Simulation summary

| crystal | symmetry | case | method | remark | result |
|---|---|---|---|---|---|
| Be₃CaO₄ | Amm2 | - | SevenNet-0 (machine-learned potential) | - | frequency of the lowest Γ-point optical mode (negative values denote imaginary frequencies) -119.0 cm-1 |
| In2Ga2AsSb3 | Cm | - | GGA-PBEsol | - | frequency of the lowest Γ-point optical mode (negative values denote imaginary frequencies) 35.95 cm-1 |
| Cr₃O₈W | Pm | - | MACE-MPA-0 (machine-learned potential) | - | frequency of the lowest Γ-point optical mode (negative values denote imaginary frequencies) 54.56 cm-1 |
| InN₄Sc₂Y | I4̄m2 | (001)-plane biaxial strain: -1% | GGA-PBE | - | frequency of the lowest Γ-point optical mode (negative values denote imaginary frequencies) 131.9 cm-1 |
| O₂Ti | Fd3̄m | - | GGA-PBEsol | doubtful | frequency of the lowest Γ-point optical mode (negative values denote imaginary frequencies) 17.88 cm-1 |
| HgS₂Se₂Zn₃ | P3m1 | - | Stillinger-Weber (force field) | - | frequency of the lowest Γ-point optical mode (negative values denote imaginary frequencies) 47.94 cm-1 |
| InSbSe₂Te | - | 2D slab, both in-plane lattice constants changed by +1% | PBE+D3 | - | frequency of the lowest Γ-point optical mode (negative values denote imaginary frequencies) 10.76 cm-1 |
| TaNbP2 | Imm2 | - | GGA-PBEsol | - | frequency of the lowest Γ-point optical mode (negative values denote imaginary frequencies) 163.5 cm-1 |
| Mo₂NbS₈W | P3m1 | - | GFN1-xTB (tight binding) | - | frequency of the lowest Γ-point optical mode (negative values denote imaginary frequencies) 11.67 cm-1 |
| ScAlN2 | P3m1 | at 5 GPa | GGA-PBEsol | - | frequency of the lowest Γ-point optical mode (negative values denote imaginary frequencies) 219.0 cm-1; relative permittivity εr (electronic contribution, averaged over directions) 5.932; direction-averaged n(0) 2.436; refractive index difference ne − no 0.000 |
| fluorite-type Al2Cu | Fm-3m | - | PBEsol+D3(BJ) | - | frequency of the lowest Γ-point optical mode (negative values denote imaginary frequencies) 281.5 cm-1 |
| AlCu₂InO₄ | C2/m | (001)-plane biaxial strain: +0.5% | GGA-PBEsol | - | frequency of the lowest Γ-point optical mode (negative values denote imaginary frequencies) 105.3 cm-1 |
| AlAs₂Ga₂Sb | I4̄m2 | - | PBEsol+D3(BJ) | - | frequency of the lowest Γ-point optical mode (negative values denote imaginary frequencies) 54.85 cm-1 |
| MoS₂Se₂W | P6̄m2 | (0001)-plane biaxial strain: -1% | PBE+D3(BJ) | - | frequency of the lowest Γ-point optical mode (negative values denote imaginary frequencies) 33.11 cm-1 |
| Ga₂Y | P6/mmm | uniaxial strain ε = +1.5% along [0001] | GGA-PBEsol | doubtful: two programs disagree under PBEsol | frequency of the lowest Γ-point optical mode (negative values denote imaginary frequencies) 35.17 cm-1 |
| HfMoN₂ | P6̄ | - | PET-OMat-S (machine-learned potential) | - | frequency of the lowest Γ-point optical mode (negative values denote imaginary frequencies) 132.0 cm-1 |